Simulation summary

DFT (PBEsol) gives the (010) CaBiO₃ surface [#14] (12.0 Å slab) an electron affinity of 3.74 eV. r2SCAN+SOC predicts that a neutral Sr interstitial in Sr3Au4Al2 [C2/m] (27-atom cell) has a density of states within about 0.4 eV of the Fermi level of 0.491 states/eV per atom. MVS gives Mg₂Au [#12] a density of states within about 0.4 eV of the Fermi level of 0.246 states/eV per atom. hybrid DFT (HSE06) gives the (010) Ta₂Co₃Cu₃ surface [#8] (5.4 Å slab) (remark: doubtful: it includes the strain energy of another functional's geometry) a surface energy of 2.69 J/m2. DFT (r2SCAN) predicts that a slab cut parallel to the (001) plane of Zr₃Sn (t ≈ 10 Å, outermost Sn atoms replaced with Pb) has a density of states within about 0.2 eV of the Fermi level of 1.149 states/eV per atom. DFT (PBEsol) gives neutral Se_Te in a sheet of In₂SSeTe (supercell size: 35 atoms) (remark: doubtful) a work function of 4.99 eV. DFT (PBEsol) gives AgZn₂GaO₄ [#121] a density of states within about 0.2 eV of the Fermi level of 0.214 states/eV per atom, a shear modulus (Hill average) of 23.64 GPa, a Young's modulus (Hill average) of 66.97 GPa, an elastic constant C11 of 163.9 GPa, an elastic constant C12 of 134.8 GPa and an elastic constant C13 of 120.8 GPa. DFT (PBEsol) predicts that Mg₃Sc₉O₂ [#164] has a density of states within about 0.4 eV of the Fermi level of 1.003 states/eV per atom. DFT (r2SCAN) gives the (10-10) Ca₂Mg₃Zn surface [#194] (15.9 Å slab) a work function of 3.15 eV. PET-OMat-S (machine-learned potential) predicts that Te substituting for Se (site 2 of 2) in Cd2Zn2SSe3 [Amm2] (1 in 12) has a substitution energy of 0.55 eV. GAM predicts that Na substituting for Ti in B11 TiAu [P4/nmm] (1 in 16) (remark: doubtful: it includes the strain energy of another functional's geometry) has a substitution energy of 2.71 eV. DFT (LDA) gives Zr_Nb (site 6 of 6) in Nb₁₄PtSn [#65] (7.14% Zr substitution) a density of states within about 0.4 eV of the Fermi level of 1.074 states/eV per atom. DFT (r2SCAN) gives the (111) Ba₂IrO₆ surface [#225] (14.0 Å slab) a mean distance to the nearest neighbour of 2.078 Å, a distance between the film's outermost nuclei of 11.60 Å and a shortest distance between two atoms of 1.849 Å. PET-OMat-S (machine-learned potential) gives RhCoCu₂Al₆ [#156] (remark: without LO-TO splitting) a highest zone-center phonon frequency of 360 cm-1. r2SCAN+D4+SOC predicts that neutral Biᵢ in Sr₂BiF₂ [#139] (relative to the pure elements, supercell of 25 atoms) has a formation energy of 2.80 eV. SCAN gives Co3Ga [Pm-3m] a density of states within about 0.4 eV of the Fermi level of 1.127 states/eV per atom, a spin polarisation near the Fermi level of -71.80 % and a largest spin moment on one atom of 1.587 μB.